DFT results

BrNdS [P2_1/c, no. 14]
functional: r2SCAN meta-GGA
crystallographic density Dx: 4.94 g/cm^3
formation energy with respect to competing phases: -16 meV atom⁻¹
experimental value: density = 5.1 g/cm³ (monoclinic, X-ray density)

HfTi2Nb3 [Cmmm]
functional: DFT (PBEsol)
crystallographic density Dx: 8.62 g/cm^3
formation energy with respect to competing phases: 54 meV atom⁻¹
D(EF): 1.55 per eV per atom

GeMnO4 [Pmmm, no. 47]
functional: HSE06 hybrid DFT
theoretical band gap Eg: 2.30 eV

RbInSn3Ge2 [Cmc21]
functional: r2SCAN meta-GGA
shear modulus: 28 GPa
E-modulus: 69 GPa

GeRu [Pnma, no. 62], spin-orbit: if heavy
functional: isotropic Eliashberg theory in r²SCAN
superconducting Tc within the isotropic approximation to Eliashberg theory: 0.3 K

Cu2HfO3 [Pmmn]
functional: r²SCAN+U+rVV10
remark: without LO-TO splitting
highest phonon wavenumber at q = 0 (without LO–TO splitting): 703 cm⁻¹

CoNiPSi [Pmc2_1, no. 26], spin-orbit: if heavy
functional: r²SCAN with the coupling to phonons
linear specific heat coefficient γel (r2SCAN, incl. any SOC correction): 3.66 mJ/(mol K²)

YSbO4 [P2/c]
functional: r2SCAN meta-GGA
theoretical lowest direct bandgap: 3.36 eV